Computed values

| compound | functional | remark | log10 of the upper limit to the high-pressure-limit rate constant (s⁻¹) at 200 °C | log10 of the upper limit to the high-pressure-limit rate constant (s⁻¹) at 300 °C | log10 of the upper limit to the high-pressure-limit rate constant (s⁻¹) at 400 °C |
|---|---|---|---|---|---|
| gas-phase reaction YCp2(SiMe3) → YCp2 + SiMe3 | a collision-limit estimate on CCSD(T)//PBE0-D3(BJ) | not checked against measurements; the program warned about an electronic state | -9.4 | -4.5 | -1.0 |